First-principles data

MnIrZn4 [C2/m]
functional: DFT-r2SCAN
minimum first-shell distance around Mn: 2.669 Å
maximum distance from Mn to its first-shell neighbors: 2.782 Å